DFT results

At the r2SCAN level, Sc4ZrIr5 (P4/mmm) shows a mean Bader charge (Sc) of 1.63 e, a mean Bader charge (Zr) of 1.75 e and a mean Bader charge (Ir) of -1.66 e.
At the r²SCAN+U level, Cs2SrCo3F12 (C2/m) shows a mean Bader charge (Cs) of 0.94 e, a mean Bader charge (Sr) of 1.73 e, a mean Bader charge (Co) of 1.85 e and a mean Bader charge (F) of -0.76 e.
According to r2SCAN, MnCo3Zn2 (Cmmm) has a mean Bader charge (Mn) of 0.47 e, a mean Bader charge (Co) of -0.20 e and a mean Bader charge (Zn) of 0.06 e.
At the r2SCAN level, MgIr2Cu (C2/m) shows a mean Bader charge (Mg) of 1.60 e, a mean Bader charge (Ir) of -0.82 e and a mean Bader charge (Cu) of 0.03 e.
At the r2SCAN level, NiGeTe (Pmn21) shows a mean Bader charge (Ni) of -0.13 e, a mean Bader charge (Ge) of 0.26 e and a mean Bader charge (Te) of -0.13 e.
At the r²SCAN+rVV10 level, Ag3Te2Cl2 (C2/m) shows a mean Bader charge (Ag) of 0.43 e, a mean Bader charge (Te) of -0.03 e and a mean Bader charge (Cl) of -0.62 e.
At the r²SCAN+rVV10 level, C10H6Cl2N2S2 (P-1) shows a mean Bader charge (C) of 0.19 e, a mean Bader charge (H) of 0.11 e, a mean Bader charge (N) of -1.27 e, a mean Bader charge (S) of 0.25 e and a mean Bader charge (Cl) of -0.29 e.
At the r2SCAN level, Pd12Zn3In (P4/mmm) shows a mean Bader charge (Pd) of -0.21 e, a mean Bader charge (Zn) of 0.57 e and a mean Bader charge (In) of 0.85 e.
According to r²SCAN+rVV10, Bi2SeCl2 (C2/m) has a mean Bader charge (Bi) of 1.02 e, a mean Bader charge (Se) of -0.74 e and a mean Bader charge (Cl) of -0.65 e.
At the r2SCAN level, Ag8Zn3Al2 (C2/m) shows a mean Bader charge (Ag) of -0.36 e, a mean Bader charge (Zn) of 0.12 e and a mean Bader charge (Al) of 1.26 e.
At the r2SCAN level, La5Mg8Si8 (C2/m) shows a mean Bader charge (La) of 1.43 e, a mean Bader charge (Mg) of 1.51 e and a mean Bader charge (Si) of -2.40 e.
At the r2SCAN level, Ti6Si2B (P-62m) shows a mean Bader charge (Ti) of 1.05 e, a mean Bader charge (Si) of -2.04 e and a mean Bader charge (B) of -2.24 e.
According to r2SCAN, HfZrMoCu (F-43m) has a mean Bader charge (Hf) of 1.15 e, a mean Bader charge (Zr) of 1.23 e, a mean Bader charge (Mo) of -1.44 e and a mean Bader charge (Cu) of -0.95 e.
According to r2SCAN, PrCo2Al8 (Pbam) has a mean Bader charge (Pr) of 1.21 e, a mean Bader charge (Co) of -4.43 e and a mean Bader charge (Al) of 0.96 e.
At the r²SCAN+rVV10 level, 2H-CrS2 (P63/mmc) shows a mean Bader charge (Cr) of 1.28 e and a mean Bader charge (S) of -0.64 e.
According to r²SCAN+U, CrVO4 (chromium vanadate) (Pmn2_1) has a mean Bader charge (Cr) of 1.94 e, a mean Bader charge (V) of 2.37 e and a mean Bader charge (O) of -1.08 e.